First-principles data

* cubic Al(100) on a cubic CsPbCl3(100) substrate, coincidence cell 3: r²SCAN+rVV10 d_min (film–substrate) 2.35 angstrom, interfacial dipole shift 0.328 eV
* cubic SiGe(110)/tetragonal CuInSe2(110) interface: r²SCAN+rVV10 with HSE06 band edges valence-band edge of SiGe above that of CuInSe2 0.409 eV, conduction-band edge of SiGe above that of CuInSe2 0.676 eV
* tetragonal ZnIn2Se4(001)/cubic SrZrO3(100) interface, coincidence cell 2: r²SCAN+rVV10 with HSE06 band edges valence-band edge of ZnIn2Se4 above that of SrZrO3 1.56 eV, conduction-band edge of ZnIn2Se4 above that of SrZrO3 -1.47 eV
* Be on CdS(000-1): r²SCAN with HSE06 band edges (remark: this method failed a lab check: a barrier's change between two contacts on one III–V crystal; this method failed a lab check: a barrier's change between two nitrides or other such compounds on Si or Ge) electron injection barrier -0.220 eV, hole injection barrier 2.38 eV
* hexagonal La(0001) on a trigonal SrZn2P2(0001) substrate: r²SCAN+rVV10 (remark: this method failed a lab check: work of separation) separation work 2.05 J m⁻²
* cubic BeTe(110) on a monoclinic Ba2ZnO3(001) substrate, coincidence cell 2: r²SCAN+rVV10 separation work 1.51 J m⁻², d_min (film–substrate) 1.47 angstrom, interfacial dipole shift 2.32 eV
* cubic KMgF3(110)/cubic GaAs(110) interface, coincidence cell 2: r²SCAN+rVV10 with HSE06 band edges valence-band edge of KMgF3 above that of GaAs -6.71 eV, conduction-band edge of KMgF3 above that of GaAs 1.78 eV
* orthorhombic YAlO3(100) on a rhombohedral MgTiO3(10-14) substrate: r²SCAN+rVV10 separation work 2.17 J m⁻², d_min (film–substrate) 1.95 angstrom, interfacial dipole shift 0.00170 eV